Calculated properties

Within HSE12, BaSrZn4 (P6/mmm) is found to have a near-Fermi-level density of states (DOS, window half-width ≈ 0.2 eV) of 0.664 states/eV per atom.
Within r²SCAN, HfNb3P4 (Pm-3m) (remark: doubtful) is found to have a near-Fermi-level density of states (DOS, window half-width ≈ 0.2 eV) of 0.747 states/eV per atom.
Within r2SCAN+SOC, BaSr3SiGe3 (Pmm2) is found to have a near-Fermi-level density of states (DOS, window half-width ≈ 0.2 eV) of 0.280 states/eV per atom.
Within HSE06, MnCo2Sn (Fm-3m) (+1.12% [110]/[001] shear strain) is found to have a near-Fermi-level density of states (DOS, window half-width ≈ 0.2 eV) of 0.579 states/eV per atom, a near-EF spin polarization of -61.47 % and a highest spin magnetic moment among all atomic sites of 4.089 μ_B. In experiments on unstrained MnCo2Sn (L2_1, Fm-3m), the ordered moment is 3.6 μB (for Mn).
Au2AgIn2Sn (P-4m2) (-1.5% biaxial strain in the (001) plane) was studied in PBEsol, where its near-Fermi-level density of states (DOS, window half-width ≈ 0.2 eV) equals 0.338 states/eV per atom and its mean in-plane normal stress in the tension-positive convention equals -0.686 GPa.
Within r2SCAN+SOC, TiW2Pt2Al3 (P4mm) is found to have a near-Fermi-level density of states (DOS, window half-width ≈ 0.2 eV) of 0.445 states/eV per atom.
Within AM05, YAu2Sn (I4/mmm) is found to have a near-Fermi-level density of states (DOS, window half-width ≈ 0.2 eV) of 0.317 states/eV per atom and an average band velocity magnitude at EF of 10.43 10⁵ m/s.
Zr2Mg3Ge (Pmm2) was studied in HSE12s, where its near-Fermi-level density of states (DOS, window half-width ≈ 0.2 eV) equals 0.447 states/eV per atom.
Within WC, MnRuCoAl (F-43m) is found to have a near-Fermi-level density of states (DOS, window half-width ≈ 0.2 eV) of 0.914 states/eV per atom, an average band velocity magnitude at EF of 1.233 10⁵ m/s, a near-EF spin polarization of 95.41 % and a highest spin magnetic moment among all atomic sites of 2.476 μ_B.
Within optB88-vdW, rocksalt CdSe (+2% (001) biaxial strain, out-of-plane dimension fixed) is found to have a near-Fermi-level density of states (DOS, window half-width ≈ 0.2 eV) of 0.367 states/eV per atom, an average band velocity magnitude at EF of 3.740 10⁵ m/s, an E(ε) − E(0) of 7.788 meV per atom and a mean in-plane normal stress in the tension-positive convention of 2.587 GPa.
Within r2SCAN+SOC, RuRhAu2 (I-4m2) is found to have a near-Fermi-level density of states (DOS, window half-width ≈ 0.2 eV) of 1.330 states/eV per atom.
TiPtS2Se2 (P3m1) (-3% uniaxial strain along [1-100], other dimensions held) was studied in r2SCAN+D3(BJ), where its near-Fermi-level density of states (DOS, window half-width ≈ 0.2 eV) equals 0.115 states/eV per atom, its E(ε) − E(0) equals 8.961 meV per atom and its σ (uniaxial, tension positive) equals -4.657 GPa.